First-principles data

[optB88-vdW//rev-vdW-DF2] reaction Ru(CH2CHCH2)(CH2CHCH)(cod)* → Ru(CH2CHCH2)(cod)* + CH2CHCH* on Ru(0001), cod: 1,5-cyclooctadiene (remark: the same calculation in rev-vdW-DF2 missed its lab check): activation energy from the adsorbed reactant = 0.67 eV